Simulation summary

BeCd3S4 (P-43m, no. 215), substitutional arsenic impurity at the sulfur site, 1 in every 16 substituted / DFT (r2SCAN) / a-axis length 5.631 Å / ⟨dNN⟩ at the dopant site 2.250 Å / relative change in volume per atom 0.834 %
Ta7Mo (Cmmm) / DFT (r2SCAN) / a-axis length 6.576 Å / lattice parameter b 13.16 Å / unit-cell parameter c 3.268 Å
Ti6CuTe2, (10-10) film, about 12 Å thick (on the ordered crystal's own axes) / DFT (PBEsol) / a-axis length 3.569 Å / lattice parameter b 7.062 Å / ⟨dNN⟩ 2.611 Å / z_max − z_min of the atomic positions 10.44 Å
HfNi2Si2 (I4/mmm, no. 139), substitutional lead impurity at the hafnium site, 1 in every 5 substituted / DFT (r2SCAN) / a-axis length 3.818 Å / unit-cell parameter c 9.484 Å / average bond length at the dopant site (16 nearest neighbors) 3.018 Å / relative change in volume per atom 3.603 %
Mo2VSe6 (Cm) / r2SCAN+rVV10 / a-axis length 13.01 Å / lattice parameter b 3.312 Å / unit-cell parameter c 10.00 Å
Sr2Pd3GaGe4 (C222, no. 21), substitutional potassium impurity at the strontium site, 1 in every 6 substituted / DFT (PBEsol) / a-axis length 6.090 Å / lattice parameter b 6.087 Å / unit-cell parameter c 10.55 Å / average bond length at the dopant site (16 nearest neighbors) 3.354 Å / relative change in volume per atom 0.289 %
HfZr2N (Immm) / DFT (r2SCAN) / a-axis length 3.351 Å / lattice parameter b 4.384 Å / unit-cell parameter c 9.869 Å
VCl3 (R-3) / rev-vdW-DF2 / a-axis length 5.935 Å / unit-cell parameter c 17.18 Å / crystallographic density Dx 2.990 g/cm3 / ⟨dNN⟩ 2.368 Å / average layer spacing d_avg 5.727 Å; vs experimental value: a = 6.012 Å (BiI3 type), density 2.82 g/cm³ (293 K, pyknometry)
CaWO4 (I41/a), Mg substituting for Ca, 10% Mg / hybrid DFT (HSE06) / a-axis length 5.245 Å / unit-cell parameter c 11.29 Å / average bond length at the dopant site (8 nearest neighbors) 2.374 Å / relative change in volume per atom -1.600 %
hcp Ru / DFT (r2SCAN) / a-axis length 2.709 Å / unit-cell parameter c 4.264 Å / crystallographic density Dx 12.39 g/cm3 / ⟨dNN⟩ 2.644 Å / mean nearest-neighbour (NN) distance of ruthenium for a coordination number of 12 2.676 Å; vs experimental value: a = 2.71, c = 4.28 Å (hcp, 298 K), density 12.4 g/cm³ (hexagonal)
CmO2 (Fm-3m, no. 225), substitutional yttrium impurity at the Cm site, 1 in every 8 substituted / DFT (PBEsol) / a-axis length 5.341 Å / average bond length at the dopant site (8 nearest neighbors) 2.345 Å / relative change in volume per atom -0.942 %
Sr2Mg5Si3 (Cmm2, no. 35) / DFT (r2SCAN) / a-axis length 6.360 Å / lattice parameter b 6.365 Å / unit-cell parameter c 11.87 Å
K2AuSb (Cmcm, no. 63), substitutional cadmium impurity at the gold site, 1 in every 8 substituted / DFT (r2SCAN) / a-axis length 10.48 Å / lattice parameter b 8.042 Å / unit-cell parameter c 6.464 Å / average bond length at the dopant site (2 nearest neighbors) 2.749 Å / relative change in volume per atom 0.140 %
Al2B5N7 (R3m, no. 160), substitutional carbon impurity at the nitrogen site (site 4 of 7), with 3.57% carbon / DFT (r2SCAN) / a-axis length 2.722 Å / unit-cell parameter c 47.06 Å / average bond length at the dopant site (3 nearest neighbors) 1.664 Å / relative change in volume per atom 0.459 %
Y2IrSi2 (C2/m), Mn substituting for Ir, 1 in 6 / DFT (r2SCAN) / a-axis length 10.60 Å / lattice parameter b 4.202 Å / unit-cell parameter c 10.04 Å / average bond length at the dopant site (4 nearest neighbors) 2.380 Å / relative change in volume per atom -0.328 %
Mn2Rh9Cu (P4/mmm) / DFT (r2SCAN) / a-axis length 3.784 Å / unit-cell parameter c 11.39 Å
ZnTe2V2O10 (P-1, no. 2) / DFT (r2SCAN) / a-axis length 4.814 Å / lattice parameter b 6.381 Å / unit-cell parameter c 6.543 Å
YRh2Sn (P4/mmm), Zn substituting for Sn, 1 in 8 / DFT (r2SCAN) / a-axis length 4.459 Å / unit-cell parameter c 3.590 Å / average bond length at the dopant site (12 nearest neighbors) 2.923 Å / relative change in volume per atom -1.397 %
hexagonal PuGa3, substitutional aluminum impurity at the gallium site, 1 in every 18 substituted / DFT (PBEsol) (remark: not the ground state) / a-axis length 6.132 Å / unit-cell parameter c 4.554 Å / average bond length at the dopant site (12 nearest neighbors) 2.955 Å / relative change in volume per atom 0.065 %
MgCdZn6S8 (P-42m, no. 111) / DFT (r2SCAN) / a-axis length 5.484 Å / unit-cell parameter c 10.97 Å
VPd3 (Pm-3m, no. 221), substitutional potassium impurity at the vanadium site, 1 in every 8 substituted / DFT (PBEsol) / a-axis length 3.865 Å / average bond length at the dopant site (12 nearest neighbors) 2.859 Å / relative change in volume per atom 2.216 %
Sc3Te2S2 (P-1), Se substituting for S, 1 in 10 / DFT (r2SCAN) / a-axis length 3.821 Å / lattice parameter b 6.639 Å / unit-cell parameter c 6.983 Å / average bond length at the dopant site (5 nearest neighbors) 2.730 Å / relative change in volume per atom 0.666 %
wolframite NiWO4, substitutional phosphorus impurity at the oxygen site (next to 1 Ni and 2 W), 1 in every 16 substituted / DFT (r2SCAN) (remark: not the ground state) / a-axis length 4.590 Å / lattice parameter b 5.792 Å / unit-cell parameter c 5.067 Å / average bond length at the dopant site (3 nearest neighbors) 2.103 Å / relative change in volume per atom 5.558 %
YScN2 (R-3m, no. 166) / DFT (r2SCAN) / a-axis length 3.326 Å / unit-cell parameter c 16.29 Å
La2AsSe (C2/c, no. 15) / DFT (r2SCAN) / a-axis length 8.702 Å / lattice parameter b 17.40 Å / unit-cell parameter c 7.534 Å / crystallographic density Dx 6.151 g/cm3 / ⟨dNN⟩ 3.046 Å / angle between the a and c axes of the conventional cell 125.2 °
UPdGa (P-62m, no. 189), substitutional zinc impurity at the palladium site (next to 6 Ga and 3 U), with 16.7% zinc / DFT (PBEsol) / a-axis length 6.808 Å / unit-cell parameter c 4.165 Å / average bond length at the dopant site (9 nearest neighbors) 2.756 Å / relative change in volume per atom 0.652 %
Ti10Sn7 (P-31m, no. 162), substitutional vanadium impurity at the titanium site (14-fold site), 1 in every 20 substituted / DFT (r2SCAN) / a-axis length 8.180 Å / unit-cell parameter c 5.564 Å / average bond length at the dopant site (14 nearest neighbors) 3.035 Å / relative change in volume per atom -0.675 %
VPt3Se5Te3 (P3m1), In substituting for Pt (site 3 of 3), 1 in 9 / r2SCAN+D3(BJ) / a-axis length 3.822 Å / unit-cell parameter c 21.67 Å / average bond length at the dopant site (6 nearest neighbors) 2.799 Å / relative change in volume per atom 2.579 %
TaSn3S8 (P2/m), P substituting for S (site 1 of 4), 1 in 16 / r2SCAN+D3(BJ) / a-axis length 6.411 Å / lattice parameter b 3.595 Å / unit-cell parameter c 11.63 Å / average bond length at the dopant site (3 nearest neighbors) 2.568 Å / relative change in volume per atom -0.798 %
NaSr3RuO6 (R-3c, no. 167), substitutional iron impurity at the ruthenium site, 1 in every 4 substituted / DFT (r2SCAN) (remark: not the ground state) / a-axis length 9.592 Å / unit-cell parameter c 11.48 Å / average bond length at the dopant site (6 nearest neighbors) 1.892 Å / relative change in volume per atom -1.064 %
Zr3Si3N8 (R3, no. 146) / DFT (r2SCAN) / a-axis length 9.242 Å / unit-cell parameter c 6.717 Å
Ti4V2C3N3 (P4mm), Cr substituting for V (next to 4 C and 2 N), 1 in 8 / DFT (PBEsol) (remark: doubtful: the cells may differ in a second way, such as a distortion that only some of them made, so their differences needn't come from the stated change) / a-axis length 2.955 Å / unit-cell parameter c 12.65 Å / average bond length at the dopant site (6 nearest neighbors) 2.091 Å / relative change in volume per atom -0.094 %